Formula	Case	Functional	Remark	Formation energy [eV/atom]
PtSeTe	nanosheet	DFT-PBE	doubtful: it includes the strain energy of another functional's geometry	-0.36